Simulation summary

| Compound | Case | Theory | Closest bonding distance of adsorbate N to surface Mo [Å] |
|---|---|---|---|
| N2 adsorbed on Mo(110), with half a layer of O in threefold hollows (2×1) | coverage 0.89 per nm², intact | RPBE | 2.19 |